Calculated properties

rVV10 run on cubic AlN (F-43m, cubic) finished: density = 3.165 g/cm³, mean distance to the nearest neighbour = 1.911 Å, lattice constant a = 4.414 Å, shortest distance from Al to another atom = 1.911 Å; vs expt.: a = 4.38 Å (zincblende, 298 K); AlN (wurtzite, P63mc): density = 3.26 g/cm³ (300 K)
r2SCAN meta-GGA run on zircon-type HfSiO4, +3.38% shear strain between [100] and [001] finished: calculated smallest direct gap = 6.340 eV
PBE+U run on HfMn3Cs2F12 (R-3m, rhombohedral) finished: volume = 19.2 Å³/atom
PBE+D3(BJ) run on Sn4GeS5Se5 (P3m1), -1.5% biaxial strain in the (0001) plane finished: lattice constant a = 3.649 Å, lattice constant c = 29.79 Å, density = 5.329 g/cm³, mean distance to the nearest neighbour = 2.600 Å, shortest distance from S to its first shell of neighbours = 2.498 Å, longest distance from S to its first shell of neighbours = 2.582 Å
DFT (PBEsol) run on Cd2HgZn3Te6 (P3m1), P3m1 order with 40% unlike pairs finished: energy relative to the P3m1 order with 20% unlike pairs = 0.565 meV/atom
DFT-LDA run on HfZrPb2O6 (P4mm, tetragonal) (remark: doubtful: it includes the strain energy of another functional's geometry) finished: formation energy = -2.92 eV/atom
DFT (PBE) run on In2BN3 (P6_3mc, hexagonal) finished: volume = 12.7 Å³/atom
PET-MAD-S 1.6 (machine-learned potential) run on Mg3S2Se (P-3m1), -2% biaxial strain in the (11-20) plane finished: energy relative to the unstrained cell = 7.689 meV/atom, mean in-plane stress, positive in tension = -3.414 GPa
HSE06@PBE run on SnSi4C5 (I-4) finished: calculated band gap = 2.50 eV
DFT (PBE) run on HfZr2TiO8 (Cmmm), -3% biaxial strain in the (001) plane finished: lattice constant a = 6.608 Å, lattice constant b = 6.637 Å, lattice constant c = 6.508 Å, density = 6.246 g/cm³, mean distance to the nearest neighbour = 2.004 Å, shortest distance from Zr to its first shell of neighbours = 2.067 Å
rev-vdW-DF2 run on ZrTaC2 (R-3m, rhombohedral), on the lattice of HfZrC2 finished: density of states within about 0.2 eV of the Fermi level = 0.264 states/eV per atom
DFT (PBEsol) run on Al2SrB2S7 (R32, rhombohedral) finished: volume = 26.3 Å³/atom
DFT-LDA run on ZrTi2GeO8 (P2), +3% uniaxial strain along [010] (remark: doubtful) finished: hole mass (harmonic mean over directions) = 3.126 m_e
DFT-LDA run on Mn4MgO8 (F-43m, cubic) finished: calculated band gap = 0.00 eV
DFT (PBE) run on Sn2ZnPt (P-3m1, trigonal) finished: density of states at the Fermi level = 0.413 states/eV per atom, mean Fermi velocity = 8.537 10⁵ m/s
DFT (PBE) run on Rh2LaAs2 (P4/nmm, tetragonal) finished: formation energy = -0.97 eV/atom
DFT (PBEsol) run on AlY2InN4 (P3m1, trigonal), +1% biaxial strain in the (0001) plane, other dimensions held finished: calculated smallest direct gap = 1.069 eV
revTPSS run on FeBiO3 (R3m, rhombohedral) (remark: doubtful: it includes the strain energy of another functional's geometry) finished: formation energy = -1.16 eV/atom
DFT (PBEsol) run on GeCO4 (P2) (remark: doubtful) finished: hole mass (harmonic mean over directions) = 3.406 m_e
PET-OMat-S (machine-learned potential) run on W3Mo3Co7 (R3m) finished: shear modulus (Hill average) = 118.4 GPa, Young's modulus (Hill average) = 304.2 GPa, elastic constant C11 = 418.8 GPa, elastic constant C12 = 162.0 GPa, elastic constant C13 = 129.2 GPa, elastic constant C33 = 444.4 GPa
MACE-MPA-0 (machine-learned potential) run on Zr2CO (R-3m) finished: lowest optical phonon at the zone centre (negative if imaginary) = 137.6 cm⁻¹
DFT (PBEsol) run on LaLuO3 (P21/m), +1% biaxial strain in the (001) plane finished: volume = 14.1 Å³/atom
PBE0+D3(BJ) run on Zn3MgO4 (P-4m2, tetragonal), +3% uniaxial strain along [110] (remark: doubtful: it includes the strain energy of another functional's geometry) finished: energy relative to the unstrained cell = 3.069 meV/atom
PBE+D3(BJ) run on Ta2Mo2S7Se (P3m1), +1.5% biaxial strain in the (0001) plane finished: volume = 18.8 Å³/atom
MACE-MPA-0 (machine-learned potential) run on Sr2IrNiO6 (I4/m), at 16 GPa finished: volume = 11.5 Å³/atom
rev-vdW-DF2 run on SnCdAu10 (C2, monoclinic) (remark: doubtful: it includes the strain energy of another functional's geometry) finished: formation energy = -0.06 eV/atom
DFT (PBEsol) run on TaAsCl, sheet, +3.2% uniaxial strain along a shortest lattice vector (remark: doubtful: the cells may differ in a second way, such as a distortion that only some of them made, so their differences needn't come from the stated change) finished: lowest optical phonon at the zone centre (negative if imaginary) = 87.12 cm⁻¹
r2SCAN meta-GGA run on SnSi4Ge5 (I-4), +1% uniaxial strain along [100] finished: lattice constant c = 5.639 Å, density = 4.354 g/cm³, mean distance to the nearest neighbour = 2.427 Å, shortest distance from Sn to its first shell of neighbours = 2.619 Å, longest distance from Sn to its first shell of neighbours = 2.623 Å, mean transverse strain = -0.239 %
r2SCAN meta-GGA run on AgNaO (I4/mmm, tetragonal) finished: hole mass (harmonic mean over directions) = 3.036 m_e
GFN1-xTB (tight binding) run on Mo2S3Se (Pmm2, orthorhombic), +3.6% biaxial strain in the (010) plane (remark: doubtful: it relaxed to a cell whose proportions differ from the given one's by over 8%) finished: hole mass (harmonic mean over directions) = 1.306 m_e, energy relative to the unstrained cell = 25.07 meV/atom, mean in-plane stress, positive in tension = 5.702 GPa
DFT (PBE) run on Al3Ag (P4/mmm, tetragonal) finished: volume = 16.8 Å³/atom
WC run on Nb3Hf2CN4 (Immm, orthorhombic) finished: density of states within about 0.2 eV of the Fermi level = 0.397 states/eV per atom